{"compound": "melt-quenched amorphous Hf₂₂.₇La₁₂.₈O₆₄.₅", "method": "r2SCAN+rVV10", "remark": "a learned potential made the glass", "dens. [g/cm3]": 8.17}